Simulation summary

We ran LDA on Sb_S (site 5 of 5) in Mg3Zn5S5Te3 in No. 156 (1 in every 15 substituted) (remark: doubtful: it includes the strain energy of another functional's geometry) and found that its ΔE_sub is 2.7 eV.